Computed values

Crystal & Symmetry & Functional & Remark & Result \\
\hline
PbPt5Si & P4/mmm, #123 & anisotropic Eliashberg theory in r²SCAN & - & superconducting temperature by anisotropic Eliashberg theory in r2SCAN 0.0 K \\
Cu2NaP2 & I4/mmm, #139 & r²SCAN & - & volume 14.9 Å³ per atom \\
PbTlHgPd9 & I4mm, #107 & r²SCAN & - & net magnetic moment 0.00 μB per atom \\
Sn3Rh2 & P-3m1, #164 & r²SCAN & - & calculated band gap 0.00 eV \\
Cs2AgRhCl6 & Fm-3m & r²SCAN+rVV10, averaged at 300 K & - & mean hole mass 4.92 mₑ \\
ThTe & Fm-3m & r²SCAN, from the optical spectrum & - & plasma energy of the free electrons 5.26 eV \\
Hf2Zr3NiBi3 & P63/mcm & r²SCAN & - & density 11.27 g/cm³; cohesive energy 4.99 eV/atom; states at Fermi level 0.611 per eV per atom \\
ZrPbLi2F8 & I-4, #82 & HSE06 & - & calculated least direct gap 6.78 eV \\
CaTeI & P4/nmm, #129 & r²SCAN+rVV10 & - & density 5.09 g/cm³; cohesive energy 3.48 eV/atom; states at Fermi level 0.139 per eV per atom \\
Al2Se3 & Cc, #9 & a fit to the RPA's screening (on r²SCAN's bands) & - & inverse range of the screening 1.18 Å⁻¹ \\
AgZrGe & P4/nmm, #129 & r²SCAN & - & volume 18.4 Å³ per atom \\
CdLuCsTe3 & Cmcm, #63 & r²SCAN+rVV10 with independent particles and r²SCAN+rVV10's gap, where absorption reaches 1 per μm & by direct transitions alone, 0.40 eV above the indirect gap & photon energy at which absorption reaches 1 per μm 2.22 eV \\
Sn4Co4Pa3Th & I-42m, #121 & GGA-PBEsol & - & density 10.69 g/cm³; states at Fermi level 0.69 per eV per atom \\
PtPd2Ti & I4/mmm, #139 & r²SCAN & - & volume 14.9 Å³ per atom \\
CrSnSe2 & Cmcm & r²SCAN+rVV10 & - & formation energy -0.41 eV per atom \\
AgMg3 & Fm-3m, #225 & r²SCAN & - & share of sunlight that a flat surface absorbs 22 %; plasmonic quality −ε1/ε2 at 300 nm 3.56; reflectance at 300 nm 83 %; transmittance of daylight through a film 10 nm thick 17 %; contrast of the reflectance between polarisations at 300 nm 0 points \\